Simulation summary

Formula, Case, Functional, Remark, NQCC C_Q for ¹⁷O [MHz]
amorphous InGaZnO4, "O atom (bonded to 1 Ga and 2 Zn; to 1 In, 1 Ga and 2 Zn without the defect; 3.21 Å from the defect) at an O vacancy holding one H (charge -1; as H on metal; the missing O was bonded to 3 In and 1 Zn; nearest metals Zn at 1.5 Å, Zn at 1.7 Å, Zn at 1.8 Å, Zn at 2.4 Å and Zn at 3.2 Å)", HSE06 on r2SCAN geometries, "such values missed their lab check; a learned potential made the glass; metals trap two of the electrons, and in HSE06 such forms are almost never as stable as charge +1; includes a lasting rearrangement of the glass", -4.24